{"formula": "CdAl₂S₄ (cadmium thioaluminate)", "sg": "I-4, #82", "case": "Ga atom occupying an Al lattice site (Ga_Al) (site 1 of 2), on 1 of 10 sublattice sites", "xc": "PET-OMat-S (machine-learned potential)", "substitutional energy [eV]": 1.04}
{"formula": "MgCd3S4", "sg": "P21/m", "case": "P substituting for S (next to 6 Cd), 1 in 16", "xc": "DFT (PBEsol)", "substitutional energy [eV]": 2.02}
{"formula": "Ge3Si7", "sg": "Cm", "case": "Al substituting for Si (site 6 of 7), 1 in 21", "xc": "PW91", "remark": "doubtful: it includes the strain energy of another functional's geometry", "substitutional energy [eV]": 0.52}
{"formula": "MgCd₄O₅", "sg": "C2/m, #12", "case": "In atom occupying a Cd lattice site (In_Cd) (site 2 of 2), on 1 of 12 sublattice sites", "xc": "SevenNet-0 (machine-learned potential)", "substitutional energy [eV]": -0.64}
{"formula": "Cd₂Zn₃S₃Te₂", "sg": "R3m, #160", "case": "Sb atom occupying a Te lattice site (Sb_Te) (site 2 of 2), on 1 of 8 sublattice sites", "xc": "DFT (r2SCAN)", "substitutional energy [eV]": 1.51}
{"formula": "BaZrO3", "sg": "I4/mcm", "case": "Sc substituting for Zr, 1 in 6", "xc": "MACE-MPA-0 (machine-learned potential)", "substitutional energy [eV]": 1.53}
{"formula": "AlB2-type tantalum diboride", "sg": "P6/mmm, #191", "case": "Zr atom occupying a Ta lattice site (Zr_Ta), biaxial ε_∥ = +0.75% on (0001), doping level 1/8", "xc": "DFT (PBEsol)", "remark": "doubtful: it includes the strain energy of another functional's geometry", "substitutional energy [eV]": -1.26}
{"formula": "CdI2-type hafnium diselenide", "case": "Bi atom occupying a Se lattice site (Bi_Se), on 1 of 18 sublattice sites", "xc": "PBE+D3(BJ)", "remark": "doubtful", "substitutional energy [eV]": 2.61}
{"formula": "Cd₄S₃Te", "sg": "P3m1, #156", "case": "Cl atom occupying a S lattice site (Cl_S) (site 2 of 3), on 1 of 12 sublattice sites", "xc": "PET-OMat-S (machine-learned potential)", "substitutional energy [eV]": -0.12}
{"formula": "CdZnIn4O8", "sg": "I-4m2", "case": "N substituting for O (next to 3 In and 1 Zn), 1 in 16", "xc": "MACE-MPA-0+D3(BJ) (machine-learned potential)", "substitutional energy [eV]": 4.03}
{"formula": "LiC", "sg": "Immm", "case": "Na substituting for Li, 1 in 16", "xc": "optB86b-vdW", "remark": "doubtful: it includes the strain energy of another functional's geometry", "substitutional energy [eV]": 0.78}
{"formula": "Heusler LiPd₂Ge", "sg": "Fm-3m, #225", "case": "Au atom occupying a Pd lattice site (Au_Pd), on 1 of 16 sublattice sites", "xc": "DFT (PBEsol)", "substitutional energy [eV]": 0.74}